DFT results

With GFN1-xTB (tight binding), we obtain for SnSi5 [#156] a lowest optical phonon frequency at Γ (imaginary shown as negative) of 28.44 cm⁻¹. With r²SCAN, we obtain for Au5In [#155] a formation energy per atom of -0.09 eV/atom. With RPA@r2SCAN, we obtain for Hf3Sn [#221] a formation energy per atom of -0.27 eV/atom. With r²SCAN, we obtain for orthorhombic-I zirconium dioxide [#61] (ε_biax = +1.6% in the (001) plane) (remark: doubtful) a strain energy of 6.908 meV per atom. With MACE-MPA-0 (machine-learned potential), we obtain for Zn2SnAs3 [#8] (Imm2 atomic arrangement) a relative energy E_rel (reference: Cc ordering) of -0.454 meV per atom. Calculations on RuAlO3 [#148] with SevenNet-0 (machine-learned potential) yield a volume of 9.8 Å^3/atom. Calculations on carbon oxysulfide [#160] with r²SCAN yield a calculated electronic band gap of 5.35 eV. Calculations on Mo6Al7 [#166] with AM05 yield a density of electronic states g(E) within roughly 0.4 eV on either side of the Fermi level of 0.572 states/eV per atom. Calculations on CoPtPdSi3 [#99] (under an applied pressure of 10 GPa) with GGA-PBEsol yield a density of electronic states g(E) within roughly 0.2 eV on either side of the Fermi level of 0.488 states/eV per atom. Calculations on AgCu2BiF8 [I-4] (-2.4% uniaxial strain along [110]) with r²SCAN yield a volume of 13.3 Å^3/atom. Calculations on Ag8In3 [#12] with BEEF-vdW (remark: doubtful: it includes the strain energy of another functional's geometry) yield a formation energy per atom of 0.00 eV/atom. Calculations on Co2P2O7 [P21/c] with MGGAC yield a largest single-site spin moment (m_max) of 2.788 μB. Calculations on ordered La4PtSeTe0.5S1.5 [#12] (ε_biax = -1.5% in the (100) plane) with HSE yield a density of electronic states g(E) within roughly 0.4 eV on either side of the Fermi level of 0.468 states/eV per atom, a strain energy of 7.136 meV per atom and an average in-plane stress (tensile positive) of -2.876 GPa. With HSE, we obtain for lanthanum arsenate [#141] a ρ of 5.147 g/cm^3, a mean nearest-neighbour distance of 1.821 Å, a unit-cell edge length a of 7.395 Å, a unit-cell parameter c of 6.556 Å and a mean distance d_avg of the 4 nearest atoms from the As site of 1.694 Å. Calculations on Co8InSiAl6 [#69] with r²SCAN (remark: doubtful: it includes the strain energy of another functional's geometry) yield a formation energy per atom of -0.41 eV/atom. With GGA-PBEsol, we obtain for Ag3TeSe4 [#74] a volume of 21.2 Å^3/atom.